Computed values

According to rev-vdW-DF2, Al(N(CH3)2)I2 adsorbed on Al/Cu-terminated η2-CuAl(001) (axes b < c < a) (remark: this method missed its lab check on binding energies) has a Gibbs adsorption energy within the harmonic approximation at 200 °C and 10 Pa of -1.30 eV, a Gibbs adsorption energy within the harmonic approximation at 300 °C and 10 Pa of -1.00 eV and a Gibbs adsorption energy within the harmonic approximation at 400 °C and 10 Pa of -0.70 eV. According to HSE06 hybrid DFT, a defect pair of a P atom occupying a Si lattice site and a C atom occupying an O lattice site in α-quartz O2Si (total magnetic moment 2 μB for q = +1 and 1 μB for q = 0) (remark: such barriers missed their lab check, and real ones can be far lower) has a Marcus activation energy for electron capture by the defect in charge state +1 of 1.92 eV, a ΔEb for hole capture, q = 0 (classical, from potential energy curves along the configuration coordinate) of 0.77 eV and a Marcus barrier height for hole trapping at the defect with charge 0 of 0.65 eV.